formula & space group & case & theory & remark & bulk modulus B [GPa] \\
\hline
triclinic C10H12As2O4 & P-1 & - & rVV10 & - & 13 \\
orthorhombic Hg1 Se1 Te1 Zn1 & Pmm2 & in the CdZnSeTe lattice & PBEsol & - & 55 \\
LiInGe & F-43m & on the lattice of LiInSn & MACE-MPA-0 (machine-learned potential) & - & 15 \\
hexagonal Co1 Hf3 Sb2 Zr3 & P-62m & - & PBEsol & - & 131 \\
tetragonal Ru4 Ta5 W1 & P4/mmm & - & PET-OMat-S (machine-learned potential) & doubtful: the cell is unstable against strain in DFT & 246 \\
tetragonal Ag6 Mg1 Ta1 & P4/mmm & in the MgTaPd6 lattice & r²SCAN & - & 218 \\
orthorhombic rubidium uranate & Cmmm & - & PBEsol & - & 38 \\
tetragonal In3 Mn1 Ni2 & P4/mmm & - & MACE-MPA-0 (machine-learned potential) & - & 94 \\
tetragonal Ag1 W4 & I4/m & - & HISS & - & 283 \\
cubic C6 Co1 Cs2 K1 N6 & Fm-3m & - & PET-OMat-S (machine-learned potential) & - & 18 \\
trigonal Co8 Nb1 Ta1 W2 & P3m1 & - & r²SCAN & - & 289 \\
cubic Bi1 Zr1 & P2_13 & - & PET-OMAD-S (machine-learned potential) & - & 92 \\
Fe3CoMn2 & C2/m & - & SevenNet-0 (machine-learned potential) & - & 192 \\
cubic Cl6 Cs2 Fe1 Li1 & Fm-3m & - & SevenNet-l3i5 (machine-learned potential) & not the ground state & 25 \\
orthorhombic Ir1 Mn1 Ni1 V1 & Pmmm & - & LDA & - & 282 \\
Fe4Co4PtNi & Amm2 & - & SevenNet-l3i5 (machine-learned potential) & - & 226 \\